Simulation summary

PBE0-D3(BJ) run on the gas-phase reaction HfMe4 + NH3 → HfMe3(NH2) + CH4 (remark: not checked against measurements) finished: 298 K reaction enthalpy = -113.0 kJ mol⁻¹, entropy of reaction at 298 K and 1 bar = 7 J/(mol K)
r2SCAN+rVV10 run on amorphous SiO2 with a surface OH concentration of 4.1 per nm², reaction O-H* + SiMe3(OMe) → O-SiMe3* + MeOH (first ligand exchange), 1.45 nm² supercell (remark: this method missed its lab check on barriers; one patch of a glass that a learned potential made) finished: surface reaction barrier from the adsorbed reactant, E_act = 1.44 eV, TS energy vs. separated reactants = 0.40 eV, backward barrier from the adsorbed products = 1.24 eV, maximum uphill energy along the full pathway through desorption, from any state to any later one = 1.44 eV
r2SCAN with HSE06 band edges run on polar orthorhombic ZrO2, Li atom occupying a Zr lattice site (Li(Zr)) finished: no-phonon line energy for electron trapping by the defect in charge state -1 = 3.64 eV, relaxation energy for electron capture in charge state -1 = 3.49 eV, average phonon energy for electron capture in charge state -1 = 44 meV, lower bound on the electron–phonon coupling strength (Huang–Rhys S) for electron capture at defect charge -1 = 80.2, classical electron capture barrier for charge state -1 = 0.00 eV
HSE06 on r2SCAN+rVV10 geometries run on polar orthorhombic (Pca21) ZrO2 with Ti on 12.5% of the cation sites, stress-free, Zr28Ti4O64 SQS supercell, one configuration (remark: not checked against measurements) finished: calculated band gap (counting any defect levels) = 4.60 eV
ωB97M-V//r2SCAN+rVV10 run on HfF4(100) with one added HfF4 unit, reaction HfCl2* + F* + HCl(g) → HfCl3* + HF(g) at the added Hf atom (originally bonded to 6 F), 1.52 nm² supercell (remark: not checked against measurements) finished: ΔE_uptake of the ligand = 0.32 eV
ωB97M-V/SMD//B3LYP-D4 run on aqueous cleavage of the Ti-N bond of Ti(OOH)(OH)2-NHTi(OH)3 (a cluster model of titanium nitride in peroxide) by H3PO4, plus 3 explicit H2O, etchant conc. 1 M, route beginning with attachment of the incoming group to the metal (remark: this method missed its lab check; includes the metal's uptake of water; the metal may hold too few waters; forms with a further bridge, which can be much lower, were left out) finished: E_elec(RC) rel. to isolated reactants = -92.9 kJ mol⁻¹, TS1 electronic energy relative to the free reactants (Ti-O bond forms) = -63.1 kJ mol⁻¹, ΔEel(INT1, bond intact, new non-aqua ligand on the metal) vs. separated reactants = -82.4 kJ mol⁻¹, electronic energy of TS2 (H transfer) relative to the separated reactants = -77.8 kJ mol⁻¹, ΔE_elec (separated reactants → Int2, bond intact, new metal-bound group other than H2O) = -121.1 kJ mol⁻¹, electronic energy of the third transition state (Ti–N bond breaking) with respect to the separated reactants = -76.5 kJ mol⁻¹
r2SCAN+rVV10 run on AlN(10-10) with NH2 on every surface Al and H on every surface N, one per atom, reaction N-AlMe2* + H → N-AlMe* + CH4 (ligand's removal by a hydrogen atom; following N-H* + AlMe3 → N-AlMe2* + CH4; the grafted Al is bonded to one N and one NH2 of the surface), 0.93 nm² supercell (remark: not checked against measurements) finished: surface reaction barrier from the adsorbed reactant, E_act = 0.91 eV, TS energy vs. separated reactants = 0.63 eV, backward barrier from the adsorbed products = 2.06 eV
a collision-limit estimate on PBE0-D3(BJ) run on gas-phase reaction Mg(NH2)2 → Mg(NH2) + NH2 (remark: not checked against measurements) finished: upper-limit estimate of log10(k∞ / s⁻¹) at T = 200 °C = -18.9, upper-limit estimate of log10(k∞ / s⁻¹) at T = 300 °C = -12.5, upper-limit estimate of log10(k∞ / s⁻¹) at T = 400 °C = -8.1
r2SCAN run on MoSi2 [No. 139], free-standing 0.68 nm thick (110) film, 3 atomic layers thick, top surface covered by an ordered chlorine overlayer at 5.6 atoms nm⁻², T = 300 K, current ∥ [1-10] (remark: not checked against measurements) finished: ballistic conductance per width G/W at -0.2 eV relative to the Fermi level = 2.81 G₀/nm, ballistic conductance per width G/W at -0.1 eV relative to the Fermi level = 4.17 G₀/nm, ballistic conductance per width G/W at +0.1 eV relative to the Fermi level = 5.26 G₀/nm, ballistic conductance per width G/W at +0.2 eV relative to the Fermi level = 4.70 G₀/nm
B2GP-PLYP-D3(BJ)//ωB97X-D3(BJ) run on Fe(CO)2 + H⁻ channel of DEA to gaseous FeH(CO)2 (remark: not checked against measurements; the double hybrid and the other functionals disagree; a ground state's spin is unsure; spin-contaminated) finished: thermodynamic threshold energy at 0 K = 1.09 eV
HSE06 run on 4H-SiC, pair made of an O atom occupying a C lattice site and a P atom occupying a Si lattice site (O(C)–P(Si)), 4H polytype, charge +2, spin 1/2, on the hexagonal site of C and the quasi-cubic site of Si, about Cs symmetry, nucleus: Si with 4 C at 1.87 to 1.91 Å, 2.91 Å from the atom with the most spin (remark: the isotropic part lacks core polarization) finished: A_iso(²⁹Si) = -33.5 MHz, ²⁹Si anisotropic hyperfine parameter b (with A∥ = a + 2b) = -4.05 MHz
rev-vdW-DF2 run on splitting of surface-bound MoO(OH)Br2 into surface-bound MoO2Br2 and one hydrogen adatom on the (001) face of beta-Mo2N terminated by molybdenum and nitrogen (remark: this method puts whole depositions too far uphill) finished: ΔrE for separately adsorbed species = -0.79 eV
r2SCAN run on rock-salt ScS [No. 225] finished: a-axis lattice constant = 5.209 Å; vs measured: a = 5.165 Å (NaCl type)
transition-state theory on r2SCAN+rVV10 (no better than guessing on published processes) run on bare Cu(111) versus AlN(0001), with NH2 on three in four of the top Al atoms and NH3 on the rest, initial uptake of HfCl4 after the inhibitor butylphosphonic acid (100 Pa; a full layer wherever it stays), precursor at 10 Pa (remark: this method missed its lab check on sticking probabilities; first steps on ideal surfaces, not a film's selectivity; the limits are for a further step that takes 1 s or no time; this approach missed its lab check on selectivity; uptake on Cu(111) is rough) finished: lower limit of log10 of the uptake-rate ratio Cu(111)/AlN at 150 °C = -15.8, lower limit of log10 of the uptake-rate ratio Cu(111)/AlN at 250 °C = -16.0, lower limit of log10 of the uptake-rate ratio Cu(111)/AlN at 350 °C = -15.9, upper limit of the log10 uptake-rate ratio Cu(111)/AlN at 150 °C = -8.9, upper limit of the log10 uptake-rate ratio Cu(111)/AlN at 250 °C = -7.9, upper limit of the log10 uptake-rate ratio Cu(111)/AlN at 350 °C = -7.0
ωB97M-V//ωB97X-D3(BJ) run on gaseous HfCl, name: hafnium monochloride (remark: not checked against measurements; includes a large, rough spin-orbit shift) finished: AEA = 0.33 eV, vertical detachment energy (VDE) of the anion = 0.44 eV
transition-state theory on optB88-vdW//r2SCAN+rVV10 run on amorphous MoO3 slab with a surface OH density of 4.1 per nm², modeling the native oxide on molybdenum, MoO2Br2 adsorbed, surface cell area 1.46 nm², p = 10 Pa (remark: not checked against measurements; one patch of a glass that a learned potential made) finished: log10(equilibrium coverage) of the molecularly adsorbed species at 250 °C, as a fraction of sites and with reactions neglected = -5.1
ωB97X-D3(BJ) run on gaseous AlCpH2⁻, doublet, rearranged, anion of: (cyclopentadienyl)dihydridoaluminium (remark: the ion is at best metastable) finished: zero-point energy correction = 2.585 eV
PBEsol on r2SCAN+rVV10 geometries run on rock-salt MgO with 3 Be for Mg in 16 formula units, lowest arrangement found, stress-free, space group Cm, pseudocubic axes a ≤ b ≤ c (remark: not checked against measurements) finished: mean Mg Born charge Z* parallel to a = 1.97 e, average Mg Born charge Z* parallel to b = 1.97 e, avg. Mg Born effective charge (BEC, cc component) = 1.97 e, mean Be Born charge Z* parallel to a = 1.85 e, average Be Born charge Z* parallel to b = 1.84 e, avg. Be Born effective charge (BEC, cc component) = 1.84 e
harmonic transition-state theory on r2SCAN+rVV10//rev-vdW-DF2 run on the reaction cyclo[C(CHCH)CCHCHCH]* → cyclo[C(CCH)CCHCHCH]* + H* on Rh(211) (remark: the same calculation in rev-vdW-DF2 missed its lab check on barriers; the slab's lower magnetic state isn't used) finished: log10 of the forward rate coefficient in s⁻¹ at 200 °C = 9.8, log10 of the forward rate coefficient in s⁻¹ at 300 °C = 10.4, log10 of the forward rate coefficient in s⁻¹ at 400 °C = 10.8, log10 of the reverse reaction rate per site in s⁻¹ at unit coverages and 300 °C = 6.4
HSE06 run on zinc-blende Ge0.5Si0.5, Bi atom occupying a Ge lattice site (Bi(Ge)) (remark: this method missed its lab check) finished: highest thermodynamically stable charge state = 1 e, lowest stable charge state = 0.00 e
HSE06 on r2SCAN geometries run on amorphous In-Ga-Zn-O (In:Ga:Zn = 5:1:6), Zn atom (bonded to 4 O; 2.90 Å from the defect) at an O vacancy (charge 0; the missing O was bonded to 1 In, 1 Ga and 2 Zn; nearest metals Ga at 1.5 Å, In at 2.0 Å, Zn at 2.1 Å, Zn at 2.8 Å and Zn at 2.9 Å) (remark: such values missed their lab check; a learned potential made the glass) finished: ⁶⁷Zn quadrupole coupling C_Q (eQV_zz/h) = 38.2 MHz
RPBE on rescaled r2SCAN geometries run on one additional F atom incorporated in an amorphous W2N matrix, no ZPVE, mean of per-cell values (remark: not checked against measurements; a cell of the glass isn't fully settled; leaves out a cell with no converged saddle; for H in metallic glasses such barriers are mostly above the measured ones; a learned potential made the glass) finished: activation energy for permeation per atom relative to F2 gas = 0.31 eV
r2SCAN run on amorphous In-Ga-Zn-O (In:Ga:Zn = 2:1:2), O atom (bonded to 3 Ga; to 2 In and 2 Ga without the defect; 2.94 Å from the defect) at interstitial H (charge +1; as a hydroxyl; nearest metals Ga at 2.3 Å, Ga at 2.5 Å, Zn at 2.7 Å, Ga at 3.3 Å and In at 3.3 Å) (remark: such values missed their lab check; a learned potential made the glass; includes a lasting rearrangement of the glass) finished: ¹⁷O C_Q = -2.32 MHz, quadrupole asymmetry parameter η = 0.38
ωB97M-V//ωB97X-D3(BJ) run on gaseous RuOI2, name: diiodooxoruthenium (remark: a ground state's spin is unsure) finished: energy change of the cation on relaxation from the neutral geometry = -0.01 eV, E(anion//anion) − E(anion//neutral) = -0.28 eV
r2SCAN run on B2 PdIn (remark: not checked against measurements) finished: ρ₀λ product (constant mean free path approximation) = 9.05 ×10⁻¹⁶ Ω m²
r2SCAN+rVV10 run on Ir(111)/double-layer graphene coincidence interface containing H, one solute atom per 0.83 nm², matched at 13:16 surface cells, rotated by 13.9°, graphene strained by -0.5% and -0.5% (remark: the same calculation in r2SCAN missed its lab check; an idealized interface, with no sites tried inside the graphene) finished: free-surface minus interface segregation energy per solute atom (Rice-Wang, negative = embrittling), with the solute on the Ir fracture surface = -0.18 eV, work of separation with solute minus that without, per area (solute on the Ir side of the fracture) = -0.03 J/m²
harmonic transition-state theory on rev-vdW-DF2 run on the reaction Sc(C2H5)Cp2* → ScCp2* + C2H5* on Al/Sc-terminated Al3Sc(111) (remark: this method missed its lab check on barriers; the saddle has no imaginary mode on a rigid slab) finished: log10 of the forward rate coefficient in s⁻¹ at 200 °C = 12.5, log10 of the forward rate coefficient in s⁻¹ at 300 °C = 12.5, log10 of the forward rate coefficient in s⁻¹ at 400 °C = 12.5, log10 of the reverse reaction rate per site in s⁻¹ at unit coverages and 300 °C = 7.7
PBEsol on r2SCAN+rVV10 geometries run on rutile polymorph of TiO2, (111) film coherently strained to RhO2, space group C2/m, ideal rutile axes with a ≤ b (remark: not checked against measurements; its symmetry isn't settled) finished: mean Ti Born charge Z* parallel to a = 6.25 e, average Ti Born charge Z* parallel to b = 6.25 e, avg. Ti Born effective charge (BEC, cc component) = 7.47 e, mean O Born charge Z* parallel to a = -3.12 e, average O Born charge Z* parallel to b = -3.12 e, avg. O Born effective charge (BEC, cc component) = -3.73 e
HSE06 run on unsaturated bond on a Si atom bonded to three O atoms, close to the interface of SiO2 on Si0.75Ge0.25(001) strained to match Si, 3.6 Å into the amorphous SiO2 from interface 2, total charge 0, reaction: Si-H + HF → Si-F + H2 (remark: one path at one site in one model; not checked against measurements) finished: initial-state energy EIS referenced to the isolated neutral passivated dangling bond and HF(g) = -0.32 eV, transition-state energy relative to the isolated neutral passivated site and gas-phase HF = 1.42 eV, reaction energy for infinitely separated reactants and products = -1.29 eV
scalar-relativistic r2SCAN run on isolated neutral F–Fe atom pair, screened-to-unscreened ratio of the internuclear potential, for the lowest state found (remark: not checked against measurements) finished: ratio of the interatomic potential to the unscreened nuclear Coulomb repulsion at 1.5 Å = -0.00169
rev-vdW-DF2 run on loss of a C atom from CNH* to the Mo(321) surface, leaving NH* + C* finished: carbon-nitrogen distance in the activated complex (bond being broken) = 1.99 Å, ν_imag of the transition state (magnitude, slab frozen) = 342 cm^-1, q_Bader(ads) at the TS = -1.70 e, zero-point energy contribution to the forward activation barrier = -0.05 eV
ωB97M-V//ωB97X-D3(BJ) run on gaseous Te(OH)(OMe), name: hydroxo(methoxo)tellurium finished: contribution of tellurium 5p atomic orbitals to the molecular orbital that loses an electron on vertical ionization = 88 %, contribution of oxygen 2p atomic orbitals to the molecular orbital that loses an electron on vertical ionization = 8 %, root-mean-square (RMS) radius of the orbital from which the electron is removed in vertical ionization = 1.6 Å